Simulation summary

Calculations on the reaction N-H* + B(OEt)3 → N-B(OEt)2* + EtOH (first ligand exchange) on β-Si3N4(0001) with 6.0 NH2 and 6.0 NH per nm² (1.50 nm² cell) with r2SCAN+rVV10 yield a newly formed B–N bond distance in the final state of 1.42 Å.